When thermal ALD of Ni on Ni(111) from Ni(dmap)2, then H2O2 (doses: 10 Pa for 2 s then 100 Pa for 10 s, with 5 s purges, dmap: 1-dimethylamino-2-propoxide) is calculated with a mean-field microkinetic model on rev-vdW-DF2 (worse than guessing on published processes) (remark: this model missed its lab check; may miss an oxide, with no Hubbard U; the model has no sink for the precursor's carbon, so any that stays limits growth; no growth of Ni, with solid NiO favoured; that may be false, as this functional puts deposition too far uphill; the precursor alone deposits more if its residues can form a compound), the net per-cycle Ni growth at 200 °C is 0.00 atoms/nm².
We ran a mean-field microkinetic model on rev-vdW-DF2 (worse than guessing on published processes) on thermal ALD of NiSi on Ni/Si-terminated NiSi(010) (axes b < a < c) from NiCp(NO), then SiH2I2 (doses: 10 Pa for 2 s then 100 Pa for 10 s, with 5 s purges) (remark: this model missed its lab check; growth from the precursor alone may be false; the model has no sink for the precursor's carbon, so any that stays limits growth; some by-products' volatility is assumed; no growth of NiSi, with solid Si3N4 favoured; that may be false, as this functional puts deposition too far uphill) and found that its net per-cycle Ni growth at 100 °C is 0.00 atoms/nm², its net per-cycle Si growth at 100 °C is 0.00 atoms/nm², its net per-cycle Ni growth at 200 °C is 0.00 atoms/nm², its net per-cycle Si growth at 200 °C is 0.00 atoms/nm², its net per-cycle Ni growth at 300 °C is 0.00 atoms/nm² and its net per-cycle Si growth at 300 °C is 0.00 atoms/nm².